Simulation summary

ordered In0.75Ga0.25Sn (space group P4/mmm) / r²SCAN / Ga–Sn nearest-neighbor distance: 3.06 Å / In–Sn nearest-neighbor distance: 3.29 Å
USc2Li3Se6 (space group C2/m) / r²SCAN / electron m* (∥ b): 0.45 m0 / electron effective mass at 8° from the a axis: 0.51 m0 / electron effective mass along a direction 8° from the reciprocal axis c*: 0.77 m0
C24H38N8O8 (space group P-1) / r2SCAN+rVV10 / average Bader volume per C atom: 9.6 Å^3 / average Bader volume per H atom: 4.9 Å^3 / average Bader volume per O atom: 18.4 Å^3 / average Bader volume per N atom: 14.1 Å^3
HfSrO3 (space group P4/mbm) / r2SCAN shifted to the HSE06 gap / photon energy at which the direct absorption coefficient reaches 1 μm⁻¹: 5.64 eV / calculated onset–gap separation (E_onset − E_gap): 0.33 eV / photon energy at which the direct absorption coefficient reaches 10 μm⁻¹: 6.19 eV / direct-transition absorption coefficient α(589 nm): 0.00 per μm / ideal solar cell efficiency for a 0.5 μm thick absorber with direct absorption only: 0.0 %
Al3Nb3N (space group Fd-3m) / r²SCAN / unscreened Drude plasma energy: 2.73 eV / lowest plasmon frequency: 18.87 eV / αs (opaque sample): 46 % / luminous transmittance of a 10 nm thick film: 19 % / ⟨ε2^inter⟩ (800–2500 nm): 25
Sc2Ni2Rh4B (space group I4/mmm) / r²SCAN / ε″ (interband, 3 eV): 21 / ε″ (interband, 5 eV): 9.8
Pt2Cu (space group Cmcm) / r²SCAN / Re(ε) at 633 nm: -20 / imaginary part of the relative permittivity at 633 nm: 27
In2Pt4Pd2B (space group I4/mmm) / r²SCAN / worst-axis ρ0λ: 22.4 ×10⁻¹⁶ Ω m²